crystal  symmetry  case  theory  remark  result  expt.
BiIrTe  Pmn2$_{1}$  -  MACE-MPA-0 (machine-learned potential)  -  shear modulus (Hill average) 47.35 GPa; Young's modulus (Hill average) 123.9 GPa; Poisson's ratio (Hill average) 0.308; longitudinal speed of sound in a polycrystal 3.839 km/s; transverse speed of sound in a polycrystal 2.020 km/s; elastic Debye temperature 229.3 K  -
zinc-blende CdSe  F-43m  -  r²SCAN  -  shear modulus (Hill average) 15.27 GPa; Young's modulus (Hill average) 41.73 GPa; elastic constant C11 63.36 GPa; elastic constant C12 46.46 GPa; elastic constant C44 22.67 GPa  CdSe (F-43m): Young's modulus = 53 GPa (film, on GaSb (211)B substrate, nanoindentation); CdSe (P63mc): shear modulus = 15.3 GPa
CuInIrTi  F-43m  -  PET-OMat-S (machine-learned potential)  -  shear modulus (Hill average) 20.14 GPa; Young's modulus (Hill average) 57.92 GPa; elastic constant C11 159.1 GPa; elastic constant C12 153.2 GPa; elastic constant C44 53.80 GPa; Poisson's ratio (Hill average) 0.438  -
Mg2La2Sb2O  I4/mmm  -  MACE-MPA-0 (machine-learned potential)  -  shear modulus (Hill average) 29.76 GPa; Young's modulus (Hill average) 76.61 GPa; elastic constant C11 92.35 GPa; elastic constant C12 55.95 GPa; elastic constant C13 31.28 GPa; elastic constant C33 118.3 GPa  -
B$_{6}$Mn$_{23}$  Fm-3m  at 1.5 GPa  SevenNet-l3i5 (machine-learned potential)  -  shear modulus (Hill average) 112.4 GPa; Young's modulus (Hill average) 295.6 GPa; elastic constant C11 391.7 GPa; elastic constant C12 203.0 GPa; elastic constant C44 126.4 GPa; Poisson's ratio (Hill average) 0.315  -
LaNbO$_{6}$Si  P-31c  -  SevenNet-l3i5 (machine-learned potential)  -  shear modulus (Hill average) 58.79 GPa; Young's modulus (Hill average) 156.2 GPa; elastic constant C11 283.4 GPa; elastic constant C12 140.1 GPa; elastic constant C13 96.48 GPa; elastic constant C33 185.6 GPa  -
LuMgNi$_{2}$P$_{2}$  P-3m1  -  SevenNet-l3i5 (machine-learned potential)  -  shear modulus (Hill average) 40.98 GPa; Young's modulus (Hill average) 108.6 GPa; elastic constant C11 235.1 GPa; elastic constant C12 116.5 GPa; elastic constant C13 72.03 GPa; elastic constant C33 90.12 GPa  -
Pb$_{2}$STe  P4/mmm  -  GGA-PBEsol  -  shear modulus (Hill average) 28.96 GPa; Young's modulus (Hill average) 72.88 GPa; elastic constant C11 88.65 GPa; elastic constant C12 53.73 GPa; elastic constant C13 8.16 GPa; elastic constant C33 134.8 GPa  -
Cd$_{3}$Mg$_{2}$SeTe$_{4}$  Cm  -  PET-MAD-S 1.6 (machine-learned potential)  -  shear modulus (Hill average) 13.05 GPa; Young's modulus (Hill average) 35.18 GPa; Poisson's ratio (Hill average) 0.348; longitudinal speed of sound in a polycrystal 3.388 km/s; transverse speed of sound in a polycrystal 1.635 km/s; elastic Debye temperature 170.3 K  -
Tl2Se  P-3m1  -  LDA  doubtful: it relaxed to a cell whose proportions differ from the given one's by over 8%  shear modulus (Hill average) 11.90 GPa; Young's modulus (Hill average) 31.28 GPa; elastic constant C11 51.23 GPa; elastic constant C12 13.66 GPa; elastic constant C13 25.68 GPa; elastic constant C33 27.61 GPa  -
In3Au2Sb5  C2/m  -  PET-MAD-S 1.6 (machine-learned potential)  -  shear modulus (Hill average) 20.96 GPa; Young's modulus (Hill average) 55.71 GPa; Poisson's ratio (Hill average) 0.329; longitudinal speed of sound in a polycrystal 3.104 km/s; transverse speed of sound in a polycrystal 1.567 km/s; elastic Debye temperature 176.1 K  -
CaTl2Se2O8  R-3m  -  SevenNet-0 (machine-learned potential)  -  shear modulus (Hill average) 2.91 GPa; Young's modulus (Hill average) 8.15 GPa; elastic constant C11 37.09 GPa; elastic constant C12 29.90 GPa; elastic constant C13 4.37 GPa; elastic constant C33 10.03 GPa  -
AgGaSe$_{2}$  P4$_{2}$/m  -  SevenNet-0 (machine-learned potential)  -  shear modulus (Hill average) 3.17 GPa; Young's modulus (Hill average) 8.12 GPa; elastic constant C11 12.83 GPa; elastic constant C12 -0.93 GPa; elastic constant C13 1.79 GPa; elastic constant C33 31.75 GPa  -
V2InGe  P4/mmm  -  PET-OMat-S (machine-learned potential)  -  shear modulus (Hill average) 41.22 GPa; Young's modulus (Hill average) 108.5 GPa; elastic constant C11 154.0 GPa; elastic constant C12 73.63 GPa; elastic constant C13 77.83 GPa; elastic constant C33 122.7 GPa  -
CdMgSe$_{3}$Zn  P6$_{3}$mc  -  MACE-MPA-0 (machine-learned potential)  -  shear modulus (Hill average) 17.55 GPa; Young's modulus (Hill average) 46.67 GPa; elastic constant C11 69.93 GPa; elastic constant C12 36.77 GPa; elastic constant C13 28.12 GPa; elastic constant C33 85.03 GPa  -
MgAg2SiSe4  I-42m  -  PET-OMat-S (machine-learned potential)  -  shear modulus (Hill average) 14.78 GPa; Young's modulus (Hill average) 40.19 GPa; elastic constant C11 59.91 GPa; elastic constant C12 42.13 GPa; elastic constant C13 40.78 GPa; elastic constant C33 62.46 GPa  -
Hf$_{2}$O$_{6}$SnSr  P4/mmm  -  SevenNet-0 (machine-learned potential)  -  shear modulus (Hill average) 83.58 GPa; Young's modulus (Hill average) 215.6 GPa; elastic constant C11 327.3 GPa; elastic constant C12 96.57 GPa; elastic constant C13 91.21 GPa; elastic constant C33 324.4 GPa  -
Rb2NaFeBr6  Fm-3m  -  PET-OMat-S (machine-learned potential)  not the ground state  shear modulus (Hill average) 7.67 GPa; Young's modulus (Hill average) 19.98 GPa; elastic constant C11 29.92 GPa; elastic constant C12 10.32 GPa; elastic constant C44 6.51 GPa; Poisson's ratio (Hill average) 0.302  -
NTi  P-6m2  on the lattice of MoN  SevenNet-l3i5 (machine-learned potential)  -  shear modulus (Hill average) 137.7 GPa; Young's modulus (Hill average) 342.7 GPa; elastic constant C11 496.1 GPa; elastic constant C12 175.1 GPa; elastic constant C13 -14.36 GPa; elastic constant C33 729.1 GPa  unstrained NTi (Fm-3m): Young's modulus = 440 GPa; unstrained NTi (cubic, Fm-3m): shear modulus = 192 GPa
Al$_{2}$FeHgRh$_{4}$  P4/mmm  -  MACE-MPA-0 (machine-learned potential)  -  shear modulus (Hill average) 63.99 GPa; Young's modulus (Hill average) 172.4 GPa; elastic constant C11 281.4 GPa; elastic constant C12 119.6 GPa; elastic constant C13 168.0 GPa; elastic constant C33 219.6 GPa  -
SSc$_{6}$SnTe$_{4}$  C2/m  -  PET-MAD-S 1.6 (machine-learned potential)  -  shear modulus (Hill average) 37.18 GPa; Young's modulus (Hill average) 92.62 GPa; Poisson's ratio (Hill average) 0.245; longitudinal speed of sound in a polycrystal 4.554 km/s; transverse speed of sound in a polycrystal 2.645 km/s; elastic Debye temperature 301.9 K  -
BiSc$_{5}$Se$_{4}$  Immm  -  PET-OMat-S (machine-learned potential)  -  shear modulus (Hill average) 33.32 GPa; Young's modulus (Hill average) 86.73 GPa; Poisson's ratio (Hill average) 0.301; longitudinal speed of sound in a polycrystal 4.549 km/s; transverse speed of sound in a polycrystal 2.425 km/s; elastic Debye temperature 288.0 K  -
MoNbO$_{6}$Ti  P-31c  -  MACE-MPA-0 (machine-learned potential)  not the ground state  shear modulus (Hill average) 72.13 GPa; Young's modulus (Hill average) 189.9 GPa; elastic constant C11 304.0 GPa; elastic constant C12 153.4 GPa; elastic constant C13 130.4 GPa; elastic constant C33 182.3 GPa  -
Li4SrAs2  R-3m  -  PET-MAD-S 1.6 (machine-learned potential)  -  shear modulus (Hill average) 33.54 GPa; Young's modulus (Hill average) 78.14 GPa; elastic constant C11 96.14 GPa; elastic constant C12 15.98 GPa; elastic constant C13 9.83 GPa; elastic constant C33 87.12 GPa  -